{"formula": "wurtzite GaN", "sg": "#186", "case": "rhenium on the gallium site, charge 0, atom: N with 3 Ga at 1.94 to 1.95 Å and 1 Re at 2.00 Å, 2.0 Å from the defect", "xc": "r²SCAN", "ground-state q_Bader(N) [e]": -1.52, "change in N Bader charge relative to the perfect crystal [e]": 0.09}
{"formula": "amorphous In-Ga-Zn-O (In:Ga:Zn = 5:1:6)", "case": "metal with a share of the trapped electrons at an O vacancy (charge 0)", "xc": "HSE06 on r²SCAN geometries", "remark": "such values missed their lab check, which had only other elements; a learned potential made the glass; some sites may ionize in a larger cell; some sites include a lasting rearrangement of the glass", "average magnitude of C_Q = e²qQ/h for ¹¹⁵In over the 3 sites with In–O coordination number 5 [MHz]": 218}
{"formula": "bare W(110) slab", "case": "surface W atom (bonded to 10 W, and to C and O of the adsorbate; 0.1 Å above the adsorbate-free surface's top heavy atom; one of 6 alike) beside the adsorbed product of the step CCTBA → CO* + C11H10Co2O5* (CCTBA dissociates at its Co-C bond), 0.88 nm⁻² coverage", "xc": "r²SCAN ΔSCF on r²SCAN+rVV10 geometries", "remark": "its lab check passed, but had no case like this; the product may have lower forms", "W 4f7/2 core-level binding energy relative to EF (calibrated against one experimental peak) [eV]": 31.32, "W 4f7/2 binding energy shift relative to the substrate peak [eV]": -0.07, "initial-state component of the W 4f7/2 binding energy shift with respect to the substrate line [eV]": 0.06, "final-state (screening) contribution to the W 4f7/2 binding energy shift from the substrate line [eV]": -0.13}
{"formula": "vapor-phase conversion of SiBr₄ and Al(C₂H₅)₃ into SiBr₃CH₂CH₃ and Al(C₂H₅)₂Br by exchange of ligands", "xc": "ωB97X-D3(BJ)", "activation entropy at 298 K and 1 bar relative to the separated reactants on the singlet surface [J/(mol K)]": -200.3, "zero-point energy of the singlet transition state relative to the separated reactants [kJ/mol]": 8.0}
{"formula": "amorphous In-Ga-Zn-O (In:Ga:Zn = 1:3:6)", "case": "O atom (bonded to 4 Zn; 3.40 Å from the defect) at interstitial H (charge -1; as H on metal; nearest metals Zn at 1.6 Å, Zn at 1.7 Å, Zn at 2.9 Å, Zn at 3.1 Å and Zn at 3.2 Å)", "xc": "HSE06 on r²SCAN geometries", "remark": "such values missed their lab check; a learned potential made the glass; usually not the lowest form at this charge; includes a lasting rearrangement of the glass", "C_Q (e²qQ/h) of ¹⁷O [MHz]": -2.48}
{"formula": "reaction Zr(CH3CH(CH2)CH3)Cp2Cl* → ZrCp2Cl* + CH3CH(CH2)CH3* on Al-terminated D023-ZrAl3(110)", "xc": "r²SCAN+rVV10//rev-vdW-DF2", "remark": "the same calculation in rev-vdW-DF2 missed its lab check; the saddle is mainly another motion than the bond's breaking", "forward activation barrier from the adsorbed reactant [eV]": 0.55}
{"formula": "fifth intermediate in the aqueous cleavage of the Si-N bond of Si(CH3)(NH2)2-NHSiH3 (a cluster model of SiCN) by H2F3⁻", "case": "3 further explicit waters, etchant at 1 mol/L, associative path; at this point: adduct", "xc": "ωB97M-V/SMD//B3LYP-D4", "Wiberg bond index of the Si–N bond to the leaving group": 0.39, "IAO charge on the central Si atom [e]": 1.72, "charge of the departing N atom in the intrinsic atomic orbital basis [e]": -0.93}
{"formula": "reaction of Si(CH₃)₃(OSi(OH)₃) with HF in water to form Si(OH)(CH₃)₃ and SiF(OH)₃", "case": "1 mol dm⁻³ in pure water, undissociated forms, no explicit solvent", "xc": "ωB97M-V/SMD//B3LYP-D4", "remark": "checked against only a few measurements; the continuum hydrates HF too weakly", "ΔG_rxn at 25 °C [kJ/mol]": -28.4, "electronic reaction energy [kJ/mol]": -16.1}
{"formula": "am-Ga₂O₃", "case": "Ga atom (bonded to 4 O; 2.32 Å from the defect) at interstitial H (charge -1; as a hydroxyl; nearest metals Ga at 2.3 Å, Ga at 2.3 Å, Ga at 2.4 Å, Ga at 2.5 Å and Ga at 2.9 Å)", "xc": "r²SCAN", "remark": "not checked against measurements; a learned potential made the glass; metals trap two of the electrons; includes a lasting rearrangement of the glass; without the cell's charged background, about 0.2 eV higher per unit of positive charge; with the core hole its sign may differ", "initial-state ΔBE(Ga 1s) vs. the Ga mean in the defect-free film [eV]": 0.10, "initial-state Ga 1s core-level binding energy shift relative to the same atom in the defect-free structure [eV]": 0.31}
{"formula": "ZrO₂ + 12.5 at.% Gd (cation basis), orthorhombic Pbca, antipolar, with 3.12% of O sites empty to balance the dopant charge", "case": "epitaxially strained to the (111) plane of the polar phase at +2% biaxial strain, in its own lowest-energy orientation, single Zr₂₈Gd₄O₆₂ SQS", "xc": "HSE06 on r²SCAN+rVV10 geometries", "remark": "not checked against measurements; the polar phase is strongly distorted; a more distorted form of the stress-free polar phase is lower; 4f levels left out", "HOMO energy relative to the polar Pca2_1 film, anion-aligned [eV]": -0.05, "ΔEC relative to the polar Pca21 film (aligned at the anions) [eV]": 0.13}
{"formula": "reaction Si2Cl6* → 2 SiCl3* on Si-terminated tetragonal MoSi2(112) precovered with 2.4 (CH3)3CN per nm²", "case": "1.65 nm² of surface per periodic cell", "xc": "harmonic transition-state theory on rev-vdW-DF2", "remark": "this method missed its lab check on clean surfaces' barriers; only an estimate, as no saddle converged; may be too fast, as any rise to the separated fragments isn't counted", "log10(k1/s⁻¹), forward step, T = 200 °C": -1.3, "log10(k1/s⁻¹), forward step, T = 300 °C": 1.4, "log10(k1/s⁻¹), forward step, T = 400 °C": 3.3, "log₁₀ of the reaction probability per gas-surface collision at 300 °C, without blocking by the layer": -11.5}
{"formula": "otherwise H-covered Si(001)-2×1", "case": "reaction F* + H* → HF(g) (recombinative desorption) at facing atoms of two dimer rows (Si-F and Si-H), 2.36 nm² cell", "xc": "transition-state theory on RPBE//r²SCAN+rVV10", "remark": "r2SCAN+rVV10 missed its lab check on barriers", "log₁₀(k/s⁻¹) for barrier crossing at 400 °C": -9.2, "log₁₀(k/s⁻¹) for barrier crossing at 600 °C": -4.0, "log₁₀(k/s⁻¹) for barrier crossing at 800 °C": -0.7, "log₁₀(k/s⁻¹) for barrier crossing at 1000 °C": 1.5}